Relaxed structures from a DFT study of SiH2Cl2 adsorbed on Si-terminated IrSi(011) (axes b < a < c) precovered with 4.4 PF3 per nm²

They can include metastable forms and reference structures, such as a clean host or a free molecule. Learned potentials proposed many of the starting structures, and made any amorphous part.

A slab (Cl2F21H2Ir48P7Si49), relaxed in rev-vdW-DF2 with the first 48 atoms held:
129
Lattice="13.176 0 0 -5.5698 11.9409 0 0 0 27.5" pbc="T T F"
Si 6.923 2.416 6
Si -0.296 2.818 6
Si 2.237 5.401 6
Si 8.194 5.803 6
Si -2.449 8.386 6
Si 3.507 8.788 6
Si 6.04 11.371 6
Si -1.179 11.774 6
Ir 0.398 0.6 6.788
Ir 4.62 2.107 6.788
Ir 8.888 3.585 6.788
Ir -0.066 5.092 6.788
Ir 4.201 6.571 6.788
Ir 8.423 8.078 6.788
Ir -0.485 9.556 6.788
Ir 3.737 11.063 6.788
Ir 6.696 0.194 7.05
Ir 10.963 1.672 7.05
Ir 2.009 3.179 7.05
Ir 6.277 4.657 7.05
Ir -2.677 6.164 7.05
Ir 1.59 7.643 7.05
Ir 5.812 9.15 7.05
Ir -3.096 10.628 7.05
Si 2.703 0.961 7.837
Si 8.66 1.364 7.837
Si 11.193 3.947 7.837
Si 3.973 4.349 7.837
Si 6.506 6.932 7.837
Si -0.713 7.334 7.837
Si 1.82 9.917 7.837
Si 7.777 10.319 7.837
Si 12.434 0.724 8.916
Si 5.215 1.126 8.916
Si 7.747 3.709 8.916
Si 0.528 4.111 8.916
Si 3.061 6.694 8.916
Si 9.018 7.096 8.916
Si -1.625 9.68 8.916
Si 4.331 10.082 8.916
Ir 10.131 0.415 9.704
Ir 1.222 1.894 9.704
Ir 5.444 3.401 9.704
Ir 9.712 4.879 9.704
Ir 0.758 6.386 9.704
Ir 5.025 7.864 9.704
Ir -3.929 9.371 9.704
Ir 0.339 10.849 9.704
Ir 3.299 0 9.894
Ir 7.54 1.504 9.907
Ir -1.38 2.985 9.902
Ir 2.847 4.491 9.909
Ir 7.1 5.965 9.898
Ir -1.837 7.466 9.902
Ir 2.42 8.951 9.902
Ir 6.65 10.452 9.898
Si 3.515 2.275 10.707
Si 9.471 2.679 10.769
Si -1.127 5.227 10.777
Si 4.781 5.662 10.782
Si 7.35 8.21 10.765
Si 0.101 8.63 10.76
Si 2.687 11.19 10.758
Si -4.613 11.648 10.767
Si 6.2 2.485 11.831
Si 8.545 5.145 11.845
Si -3.207 8.413 11.846
Si -0.806 11.046 11.829
Si 5.296 11.419 11.849
Si 0.079 2.136 11.872
Si 1.468 5.448 11.873
Si 3.871 8.1 11.859
Ir 6.878 0.247 12.477
Ir 10.947 1.878 12.511
Ir 6.28 4.86 12.529
Ir -2.509 6.228 12.51
Ir 1.581 7.827 12.524
Ir 5.991 9.215 12.505
Ir -3.116 10.81 12.474
Ir 2.155 3.256 12.56
Ir 4.212 1.3 12.746
Ir 8.293 2.828 13.233
Ir -0.504 4.287 13.195
Ir 3.651 5.833 13.19
Ir 8.013 7.272 13.21
Ir -1.042 8.841 13.176
Ir 3.325 10.252 13.19
Ir 7.452 11.826 13.172
Si 9.121 0.632 13.327
Si 4.441 3.572 13.325
Si 8.231 9.599 13.328
Si 0.981 10.02 13.326
Si 1.918 1.046 13.388
Si 10.304 4.048 13.362
Si -0.275 6.617 13.387
Si 5.667 7.035 13.381
P 7.533 2.584 15.299
P 3.184 5.742 15.346
P 8.315 6.771 15.331
P -1.584 9.193 15.279
P 6.976 11.719 15.329
P -0.428 3.837 15.357
P 3.407 9.798 15.35
F 7.205 1.133 15.845
F 6.206 3.265 15.82
F -3.055 9.379 15.844
F 9.748 6.473 15.931
F -0.968 10.493 15.93
F 11.536 0.76 16.036
F 0.456 2.704 16.003
F 2.641 4.412 16
F 7.563 5.559 16.003
F 2.186 6.74 16.046
F 4.293 8.665 16.002
F 6.444 10.374 15.968
F 11.394 3.499 16.112
F 2.049 9.453 16.099
F -0.006 5.023 16.308
F 4.41 5.935 16.324
F 3.819 10.979 16.311
F -4.986 11.906 16.326
F 7.874 7.862 16.382
F -1.081 8.171 16.375
Cl 3.586 1.445 16.512
F 8.487 3.018 16.473
H -2.924 11.275 18.257
Si 3.117 0.732 18.39
H 4.324 0.866 19.238
Cl 1.611 1.868 19.201

A slab (Cl2F21H2Ir48P7Si49), relaxed in rev-vdW-DF2 with the first 48 atoms held:
129
Lattice="13.176 0 0 -5.5698 11.9409 0 0 0 27.5" pbc="T T F"
Si 6.923 2.416 6
Si -0.296 2.818 6
Si 2.237 5.401 6
Si 8.194 5.803 6
Si -2.449 8.386 6
Si 3.507 8.788 6
Si 6.04 11.371 6
Si -1.179 11.774 6
Ir 0.398 0.6 6.788
Ir 4.62 2.107 6.788
Ir 8.888 3.585 6.788
Ir -0.066 5.092 6.788
Ir 4.201 6.571 6.788
Ir 8.423 8.078 6.788
Ir -0.485 9.556 6.788
Ir 3.737 11.063 6.788
Ir 6.696 0.194 7.05
Ir 10.963 1.672 7.05
Ir 2.009 3.179 7.05
Ir 6.277 4.657 7.05
Ir -2.677 6.164 7.05
Ir 1.59 7.643 7.05
Ir 5.812 9.15 7.05
Ir -3.096 10.628 7.05
Si 2.703 0.961 7.837
Si 8.66 1.364 7.837
Si 11.193 3.947 7.837
Si 3.973 4.349 7.837
Si 6.506 6.932 7.837
Si -0.713 7.334 7.837
Si 1.82 9.917 7.837
Si 7.777 10.319 7.837
Si 12.434 0.724 8.916
Si 5.215 1.126 8.916
Si 7.747 3.709 8.916
Si 0.528 4.111 8.916
Si 3.061 6.694 8.916
Si 9.018 7.096 8.916
Si -1.625 9.68 8.916
Si 4.331 10.082 8.916
Ir 10.131 0.415 9.704
Ir 1.222 1.894 9.704
Ir 5.444 3.401 9.704
Ir 9.712 4.879 9.704
Ir 0.758 6.386 9.704
Ir 5.025 7.864 9.704
Ir -3.929 9.371 9.704
Ir 0.339 10.849 9.704
Ir 3.3 0.002 9.894
Ir 7.541 1.505 9.908
Ir -1.38 2.986 9.903
Ir 2.846 4.492 9.91
Ir 7.1 5.965 9.899
Ir -1.836 7.466 9.903
Ir 2.42 8.95 9.903
Ir 6.65 10.452 9.897
Si 3.514 2.277 10.71
Si 9.473 2.679 10.77
Si -1.127 5.228 10.781
Si 4.782 5.662 10.783
Si 7.349 8.211 10.764
Si 0.106 8.626 10.758
Si 2.688 11.19 10.758
Si -4.615 11.651 10.767
Si 6.201 2.486 11.83
Si 8.547 5.144 11.845
Si -3.205 8.412 11.842
Si -0.802 11.052 11.825
Si 5.299 11.422 11.85
Si 0.081 2.142 11.873
Si 1.461 5.455 11.879
Si 3.87 8.1 11.862
Ir 6.879 0.248 12.477
Ir 10.95 1.881 12.516
Ir 6.283 4.862 12.531
Ir -2.508 6.229 12.516
Ir 1.577 7.832 12.536
Ir 5.992 9.217 12.506
Ir -3.116 10.811 12.466
Ir 2.156 3.264 12.568
Ir 4.212 1.303 12.75
Ir 8.294 2.827 13.231
Ir -0.501 4.294 13.199
Ir 3.652 5.839 13.187
Ir 8.019 7.276 13.208
Ir -1.043 8.85 13.173
Ir 3.328 10.254 13.188
Ir 7.455 11.831 13.175
Si 9.124 0.634 13.328
Si 4.444 3.574 13.327
Si 8.227 9.603 13.319
Si 0.983 10.026 13.334
Si 1.919 1.05 13.384
Si 10.305 4.048 13.367
Si -0.281 6.627 13.409
Si 5.673 7.036 13.384
P -1.658 9.374 15.217
P 7.517 2.564 15.293
P 3.207 5.743 15.347
P 8.363 6.777 15.324
P 3.424 9.806 15.349
P 7.014 11.732 15.341
P -0.416 3.852 15.361
F -1.237 10.818 15.698
F 7.135 1.114 15.796
F 6.214 3.282 15.825
F -3.138 9.411 15.792
F 9.818 6.587 15.915
F 0.477 2.73 16.017
F 2.675 4.406 16.003
F 7.716 5.501 15.986
F 4.318 8.678 15.997
F 6.498 10.387 15.997
F 11.578 0.771 16.056
F 11.411 3.514 16.125
F 2.215 6.734 16.062
F 2.074 9.463 16.109
F 0.006 5.047 16.303
F 4.443 5.935 16.312
F 3.846 10.992 16.3
F -4.932 11.936 16.313
F 7.842 7.819 16.387
F -1.015 8.567 16.412
F 8.484 2.932 16.478
Cl 3.588 1.662 17.221
H -2.498 10.99 18.352
Si 3.931 0.219 18.648
Cl 0.328 11.565 18.599
H 3.658 0.816 19.976

A slab (Cl2F21H2Ir48P7Si49), relaxed in rev-vdW-DF2 with the first 48 atoms held:
129
Lattice="13.176 0 0 -5.5698 11.9409 0 0 0 27.5" pbc="T T F"
Si 6.923 2.416 6
Si -0.296 2.818 6
Si 2.237 5.401 6
Si 8.194 5.803 6
Si -2.449 8.386 6
Si 3.507 8.788 6
Si 6.04 11.371 6
Si -1.179 11.774 6
Ir 0.398 0.6 6.788
Ir 4.62 2.107 6.788
Ir 8.888 3.585 6.788
Ir -0.066 5.092 6.788
Ir 4.201 6.571 6.788
Ir 8.423 8.078 6.788
Ir -0.485 9.556 6.788
Ir 3.737 11.063 6.788
Ir 6.696 0.194 7.05
Ir 10.963 1.672 7.05
Ir 2.009 3.179 7.05
Ir 6.277 4.657 7.05
Ir -2.677 6.164 7.05
Ir 1.59 7.643 7.05
Ir 5.812 9.15 7.05
Ir -3.096 10.628 7.05
Si 2.703 0.961 7.837
Si 8.66 1.364 7.837
Si 11.193 3.947 7.837
Si 3.973 4.349 7.837
Si 6.506 6.932 7.837
Si -0.713 7.334 7.837
Si 1.82 9.917 7.837
Si 7.777 10.319 7.837
Si 12.434 0.724 8.916
Si 5.215 1.126 8.916
Si 7.747 3.709 8.916
Si 0.528 4.111 8.916
Si 3.061 6.694 8.916
Si 9.018 7.096 8.916
Si -1.625 9.68 8.916
Si 4.331 10.082 8.916
Ir 10.131 0.415 9.704
Ir 1.222 1.894 9.704
Ir 5.444 3.401 9.704
Ir 9.712 4.879 9.704
Ir 0.758 6.386 9.704
Ir 5.025 7.864 9.704
Ir -3.929 9.371 9.704
Ir 0.339 10.849 9.704
Ir 7.532 1.495 9.897
Ir -1.386 2.984 9.888
Ir 2.853 4.487 9.907
Ir 7.109 5.97 9.901
Ir -1.84 7.474 9.91
Ir 2.415 8.952 9.898
Ir 6.652 10.451 9.898
Ir -2.267 11.938 9.902
Si -1.171 5.257 10.706
Si 3.566 2.235 10.763
Si 9.445 2.692 10.759
Si 4.784 5.663 10.767
Si 7.366 8.212 10.774
Si 0.092 8.65 10.781
Si 2.666 11.195 10.768
Si -4.589 11.618 10.766
Si 0.085 2.087 11.835
Si 6.171 2.459 11.85
Si 1.52 5.464 11.829
Si 3.864 8.133 11.844
Si 5.293 11.397 11.846
Si 8.567 5.126 11.871
Si -3.214 8.435 11.874
Si -0.818 11.089 11.859
Ir 6.876 0.258 12.506
Ir 10.945 1.848 12.456
Ir 2.198 3.235 12.491
Ir 6.261 4.859 12.505
Ir 1.596 7.841 12.515
Ir 5.994 9.22 12.499
Ir -3.107 10.817 12.518
Ir -2.533 6.243 12.569
Ir -0.475 4.284 12.746
Ir 4.205 1.293 13.204
Ir 8.335 2.861 13.157
Ir 3.616 5.821 13.231
Ir 7.987 7.271 13.211
Ir -1.034 8.817 13.195
Ir 3.327 10.244 13.218
Ir 7.449 11.831 13.209
Si 9.12 0.631 13.324
Si 4.437 3.619 13.348
Si -0.244 6.556 13.308
Si 1.864 1.069 13.352
Si 10.4 4.025 13.364
Si 5.63 7.033 13.353
Si 8.219 9.604 13.387
Si 0.978 10.017 13.37
P 12.47 0.136 15.327
P 4.337 0.777 15.344
P 7.868 2.767 15.319
P 2.839 5.659 15.293
P 3.609 9.656 15.325
P 8.055 6.819 15.371
P -1.504 8.676 15.351
F 11.194 0.919 15.833
F 1.506 6.363 15.768
F 4.78 8.711 15.815
F 6.451 3.103 15.933
F 2.504 4.237 15.899
F 5.648 0.221 16.017
F 7.02 5.808 16.013
F -2.913 9.033 15.972
F -2.254 11.685 15.974
F 8.102 1.407 16.097
F 9.347 6.301 16.105
F -1.302 7.292 16.088
F 2.437 8.923 16.096
F 0.354 0.916 16.214
F 8.739 3.658 16.286
Cl -0.933 4.039 16.341
F 7.734 8.029 16.332
F -0.61 9.52 16.338
F 6.752 10.82 16.273
F 4.05 1.94 16.37
F 3.832 10.807 16.376
F 3.77 6.157 16.462
H 1.081 2.987 18.135
Si -0.152 3.8 18.239
Cl 0.331 5.642 19.005
H -1.198 3.182 19.088

A slab (Cl2F21H2Ir48P7Si49), relaxed in rev-vdW-DF2 with the first 48 atoms held:
129
Lattice="13.176 0 0 -5.5698 11.9409 0 0 0 27.5" pbc="T T F"
Si 6.923 2.416 6
Si -0.296 2.818 6
Si 2.237 5.401 6
Si 8.194 5.803 6
Si -2.449 8.386 6
Si 3.507 8.788 6
Si 6.04 11.371 6
Si -1.179 11.774 6
Ir 0.398 0.6 6.788
Ir 4.62 2.107 6.788
Ir 8.888 3.585 6.788
Ir -0.066 5.092 6.788
Ir 4.201 6.571 6.788
Ir 8.423 8.078 6.788
Ir -0.485 9.556 6.788
Ir 3.737 11.063 6.788
Ir 6.696 0.194 7.05
Ir 10.963 1.672 7.05
Ir 2.009 3.179 7.05
Ir 6.277 4.657 7.05
Ir -2.677 6.164 7.05
Ir 1.59 7.643 7.05
Ir 5.812 9.15 7.05
Ir -3.096 10.628 7.05
Si 2.703 0.961 7.837
Si 8.66 1.364 7.837
Si 11.193 3.947 7.837
Si 3.973 4.349 7.837
Si 6.506 6.932 7.837
Si -0.713 7.334 7.837
Si 1.82 9.917 7.837
Si 7.777 10.319 7.837
Si 12.434 0.724 8.916
Si 5.215 1.126 8.916
Si 7.747 3.709 8.916
Si 0.528 4.111 8.916
Si 3.061 6.694 8.916
Si 9.018 7.096 8.916
Si -1.625 9.68 8.916
Si 4.331 10.082 8.916
Ir 10.131 0.415 9.704
Ir 1.222 1.894 9.704
Ir 5.444 3.401 9.704
Ir 9.712 4.879 9.704
Ir 0.758 6.386 9.704
Ir 5.025 7.864 9.704
Ir -3.929 9.371 9.704
Ir 0.339 10.849 9.704
Ir 7.537 1.498 9.894
Ir -1.378 2.986 9.909
Ir 2.844 4.484 9.903
Ir 7.108 5.977 9.908
Ir -1.84 7.464 9.899
Ir 2.417 8.952 9.897
Ir 6.65 10.46 9.903
Ir -2.272 11.94 9.903
Si 9.508 2.655 10.71
Si 3.53 2.248 10.758
Si -1.135 5.234 10.782
Si 4.76 5.673 10.758
Si 7.355 8.224 10.77
Si 0.089 8.639 10.765
Si 2.693 11.192 10.767
Si -4.6 11.636 10.78
Si 6.11 2.451 11.827
Si 8.562 5.177 11.831
Si 3.867 8.137 11.849
Si -3.196 8.428 11.845
Si -0.835 11.1 11.844
Si 0.079 2.138 11.876
Si 1.46 5.44 11.86
Si 5.267 11.426 11.872
Ir 6.87 0.255 12.473
Ir 2.184 3.249 12.531
Ir 6.248 4.846 12.478
Ir -2.496 6.255 12.531
Ir 1.575 7.834 12.505
Ir 6.007 9.225 12.515
Ir -3.109 10.808 12.515
Ir 10.976 1.841 12.565
Ir 8.331 2.875 12.752
Ir 4.213 1.303 13.173
Ir -0.499 4.285 13.184
Ir 3.641 5.857 13.187
Ir 7.988 7.219 13.235
Ir -1.041 8.848 13.208
Ir 3.325 10.263 13.171
Ir 7.464 11.808 13.197
Si 4.423 3.635 13.33
Si 10.29 4.045 13.328
Si 5.648 7.043 13.327
Si 0.978 10.024 13.323
Si 9.072 0.689 13.384
Si 1.876 1.055 13.402
Si -0.266 6.621 13.38
Si 8.244 9.558 13.367
P 4.877 0.967 15.244
P -0.392 3.837 15.34
P 3.191 5.752 15.347
P 8.079 6.415 15.297
P -1.631 8.931 15.327
P 3.423 9.815 15.337
P 7.018 11.7 15.359
F 5.931 2.004 15.791
F 6.916 5.478 15.826
F 9.27 5.516 15.826
F 0.009 11.603 15.808
F -2.456 10.141 15.924
F 11.188 0.09 16.001
F 11.787 2.795 15.991
F 1.789 6.08 15.995
F -2.472 7.774 15.992
F 2.424 8.774 15.986
F 4.737 9.314 16.047
F 0.92 3.348 16.06
F 3.451 4.381 16.104
F 7.282 10.336 16.124
F 0.309 0.65 16.303
F -0.738 5.036 16.312
F 4.085 6.633 16.302
F 3.087 11.01 16.311
F 3.812 1.129 16.398
F -0.461 8.934 16.385
F 8.038 7.452 16.48
Cl 8.702 2.386 17.06
H 10.436 4.345 18.292
Si 9.782 3.072 18.672
Cl 11.234 1.711 19.184
H 8.851 3.216 19.816
